First-principles data

| formula | space group | theory | remark | ω_max(Γ) [1/cm] |
|---|---|---|---|---|
| rhombohedral TiZrMn2O6 | R3 | GGA-PBEsol | without LO-TO splitting | 626 |